{"formula": "cristobalite-type BPO4", "sg": "I-4", "case": "+1.6% biaxial strain in the (001) plane", "xc": "MACE-MPA-0+D3(BJ) (machine-learned potential)", "energy relative to the unstrained cell [meV/atom]": 1.199, "mean in-plane stress, positive in tension [GPa]": 1.140}
{"formula": "C", "sg": "Fd-3m", "case": "+1.5% uniaxial strain along [001]", "xc": "r2SCAN meta-GGA", "energy relative to the unstrained cell [meV/atom]": 4.116, "uniaxial stress, positive in tension [GPa]": 16.07}
{"formula": "YNi2Si2", "sg": "I4/mmm, tetragonal", "case": "-2% uniaxial strain along [001]", "xc": "PET-OMat-S (machine-learned potential)", "energy relative to the unstrained cell [meV/atom]": 3.140, "uniaxial stress, positive in tension [GPa]": -3.378}
{"formula": "MoSb2", "sg": "Pnnm", "case": "-0.8% biaxial strain in the (001) plane", "xc": "PET-OMat-S (machine-learned potential)", "energy relative to the unstrained cell [meV/atom]": 1.467, "mean in-plane stress, positive in tension [GPa]": -1.169}
{"formula": "CSi2N4", "sg": "P21/m, monoclinic", "case": "+1% uniaxial strain along [010]", "xc": "GGA-PBEsol", "energy relative to the unstrained cell [meV/atom]": 1.318, "uniaxial stress, positive in tension [GPa]": 4.669}
{"formula": "In3AlAs4", "sg": "Cm", "case": "-1.5% biaxial strain in the (001) plane, other dimensions held", "xc": "GGA-PBEsol", "energy relative to the unstrained cell [meV/atom]": 5.992, "mean in-plane stress, positive in tension [GPa]": -2.258}
{"formula": "NiAl", "sg": "C2/m", "case": "+2% biaxial strain in the (010) plane, other dimensions held", "xc": "r2SCAN meta-GGA", "remark": "doubtful", "energy relative to the unstrained cell [meV/atom]": 10.55}
{"formula": "GeSi5N8", "sg": "I-4", "case": "+3% biaxial strain in the (001) plane", "xc": "GGA-PBEsol", "energy relative to the unstrained cell [meV/atom]": 18.72, "mean in-plane stress, positive in tension [GPa]": 10.25}
{"formula": "MoSSe", "sg": "P63mc, hexagonal", "case": "+2.25% biaxial strain in the (0001) plane", "xc": "PET-MAD-S 1.6+D3(BJ) (machine-learned potential)", "energy relative to the unstrained cell [meV/atom]": 12.60, "mean in-plane stress, positive in tension [GPa]": 4.443}
{"formula": "rutile tin dioxide", "case": "-1% biaxial strain in the (110) plane", "xc": "rigid-ion Morse (force field)", "energy relative to the unstrained cell [meV/atom]": 3.937, "mean in-plane stress, positive in tension [GPa]": -5.396}
{"formula": "Fe6CoPd", "sg": "Amm2, orthorhombic", "case": "+0.75% shear strain between [100] and [010]", "xc": "EAM (force field)", "energy relative to the unstrained cell [meV/atom]": 0.244, "shear stress [GPa]": 0.873}
{"formula": "ordered AlP0.5As0.5", "sg": "P3m1, trigonal", "case": "-0.8% uniaxial strain along [0001]", "xc": "SevenNet-l3i5 (machine-learned potential)", "energy relative to the unstrained cell [meV/atom]": 0.520, "uniaxial stress, positive in tension [GPa]": -0.959}